HSE06 hybrid DFT predicts that a Mn atom occupying a Cd lattice site (Mn_Cd) in wurtzite CdS has a nearest-neighbour Mn–S distance, charge state 0 of 2.45 angstrom and a distance of the Mn atom from the lattice site, charge 0 of 0.02 angstrom.